Calculated properties

| compound | symmetry | functional | remark | energy of formation [eV per atom] |
|---|---|---|---|---|
| Li2MnF6 | P-31m | r2SCAN meta-GGA | doubtful: it includes the strain energy of another functional's geometry | -2.93 |